Task: estimate the r2SCAN+D3(BJ) result for rocksalt MgSe (space group Fm3̄m, No. 225).
Answer: enthalpy of formation -1.49 eV per atom
Measurements on it find a formation enthalpy of -272.3 kJ/mol, or -1.411 eV/atom (rocksalt, 298 K).